Compound & System & Functional & Remark & Nearest nonbonded approach of adsorbate O to surface H [Å] & Maximum adsorption-induced Co–C bond length change [Å] & Largest change in C-C bond length on adsorption [Å] \\
\hline
CoCp(CO)2 adsorbed on amorphous Si3N4 with 4.3 NH2 and 4.3 NH per nm² & coverage 0.86 per nm², intact & r2SCAN+rVV10 & one small patch, and a learned potential made the glass; the surface is metastable, as it has a lower form & 2.37 & 0.043 & 0.027 \\